Computed values

Calculations on aluminum at an interstitial site in sinoite (disilicon dinitride oxide) with DFT-HSE06 (remark: a lower state may be missing; this method missed its lab check) yield a highest stable defect charge state of 3 e and a lowest stable defect charge state of -3 e.

Calculations on an iridium-for-silicon substitution in α-trisilicon tetranitride (space group P31c) (Wyckoff position 6c, coordinated by 4 N at an average distance of 1.74 Å) with r2SCAN with HSE06 band edges (remark: a further charge may be stable; a charge may not be stable; the carriers may be the host's own) yield a highest stable defect charge state of 2 e.